Simulation summary

We ran r2SCAN+U on O₄₈SbV₁₆Zn₁₅ (P1) and found that its mass per unit volume is 5.23 g/cm3 and its formation energy ΔE_cp relative to the most competing phases is 34 meV atom⁻¹. We ran DD-r2SCANH with spin-orbit coupling on AgMg2AlTe4 (I-42m) and found that its difference between the lowest direct and fundamental band gaps (E_dir − E_g) in DD-r2SCANH is 0.00 eV. When a (112)-oriented surface of NaSi₄Y (I4̄m2) is calculated with DFT (r2SCAN), the workfunction is 4.0 eV. We ran DFT (r2SCAN) on In₂ScSn (P4/mmm) and found that its G is 19 GPa and its Young's modulus of elasticity is 51 GPa. When the (10-10) surface of Ti2SiC (P63/mmc) is calculated with RPBE, the hydrogen adsorption energy calculated with the RPBE functional is 0.03 eV. When O₆TeTm₂ (P4₂/mnm) is calculated with hybrid DFT (HSE06) (remark: 4f levels left out), the theoretical smallest valence-to-conduction band separation at the same k-point is 4.80 eV. When a (101̄)-oriented surface of Ga₇La₃Ni₄ (C2/m) (no spin) is calculated with r2SCAN+rVV10, the surface energy is 1.2 J/m². When AgCdCuSiTe₄ (I4̄) is calculated with r2SCAN+rVV10, the volume per atom is 29 Å³ per atom. We ran DFT (r2SCAN) on F₃₆RuY₁₁ (P1) and found that its maximum local magnetic moment is 3.47 μ_B, its saturation magnetization is 0.00 T and its E(lowest non-FM order) − E(FM) is -1 meV per magnetic atom. We ran DFT (r2SCAN) on K₁₆Na₁₆O₄₈PbTe₁₅ (P3) and found that its ΔE_f is -1.6 eV per atom. When Bi16Mg7InO48 (Fmmm) is calculated with r2SCANh, the volume per atom is 13 Å³ per atom. When Ag₄O₅Sb₂ (Pnna) is calculated with hybrid DFT (HSE06), the volume per atom is 17 Å³ per atom. We ran DFT (r2SCAN) on BeCo₅Fe₂ (Pbam) and found that its volume per atom is 11 Å³ per atom. When a vacant S site (Va_S) in HfS₃Tl₂ (P2₁/m) is calculated with r2SCAN+rVV10, against HSE06's band edges, the donor level below the CBM is 0.37 eV and the depth of the deepest CTL from the closest band edge is 0.54 eV. When orthorhombic perovskite AlO₃Sc is calculated with r2SCAN+rVV10, the ΔE_f is -3.6 eV per atom. We ran r2SCAN+rVV10 on AlGeSe (R3̄m) and found that its volume per atom is 24 Å³ per atom. When B₈Dy₅Si₂ (P4/mbm) is calculated with DFT (r2SCAN), the ΔE_f is -0.8 eV per atom. When a neutral vacant Y site (Va_Y) in Co₂CuY₂ (Immm) (Y-rich) is calculated with DFT (r2SCAN), the energy of formation is 1.5 eV. We ran DFT-PBEsol on Sc4NiCd (F-43m) (compare: elements) and found that its GGA-PBEsol atomic volume is 20.13 Å³ per atom, its PBEsol formation energy is -0.322 eV per atom and its largest magnetic moment on any atom in GGA-PBEsol is 0.00 μ_B. When AgGaI₄ (I4̄) is calculated with r2SCAN+rVV10, the compression modulus is 12 GPa. When a (110)-oriented surface of fcc Ca (Fm3̄m) is calculated with r2SCAN+rVV10, the workfunction is 2.9 eV. In the lab, Ca (fcc, Fm-3m) shows a work function of 2.9 eV. When KMo₂O₈Pr (C2/c) is calculated with hybrid DFT (HSE06), the mass per unit volume is 4.68 g/cm3 and the formation energy ΔE_cp relative to the most competing phases is 7 meV atom⁻¹. We ran r2SCAN+rVV10 on Se₅Sn₂ (P1) and found that its net magnetization is 0.0 μ_B/atom. We ran DFT (LDA) on a (0001)-oriented surface of OZr₃ (R32) and found that its surface energy is 2.1 J/m². When a (001)-oriented surface of FeMn (Pmma) (slab: large) is calculated with RPBE (remark: relaxed again to a b axis 7% shorter than its try's), the nitrogen adsorption energy calculated with the RPBE functional is -1.13 eV, the oxygen adsorption energy calculated with the RPBE functional is -0.91 eV and the difference in energy of adsorption (N minus O) at the GGA-RPBE level is -0.217 eV. We ran DFT (r2SCAN) on Ge₄Os₅Zn (P4/mmm) and found that its net magnetization is 0.0 μ_B/atom. We ran r2SCAN+rVV10 on As₄SiSnZn₂ (I4̄) and found that its ΔE_f is -0.3 eV per atom. We ran DFT (r2SCAN) on Pd2ZrIn (Fm-3m) and found that its volume per atom is 18 Å³ per atom. We ran hybrid DFT (HSE06) on Ga₂I₈Sn (C2/m) and found that its theoretical bandgap energy is 2.5 eV. We ran r2SCAN+rVV10 on Cr₂MnO₈ (P3̄) and found that its mass per unit volume is 3.37 g/cm3, its formation energy ΔE_cp relative to the most competing phases is 46 meV atom⁻¹ and its cohesive energy is 4.83 eV per atom. When LiSbSe₂ (I4₁/amd) is calculated with r2SCAN+rVV10, the volume per atom is 23 Å³ per atom. When Cl₁₀Li₄Mn₃ (C2/m) is calculated with r2SCAN+U+rVV10, the average surface energy of the equilibrium crystal shape is 0.31 J/m², the Wulff area fraction of the main facet family is 30 %, the Wulff shape flatness is 1.36, the elongation ratio of the Wulff shape is 1.049, the Wulff shape sphericity Ψ is 0.88 and the E_form (5 nm NP) is -1.781 eV per atom.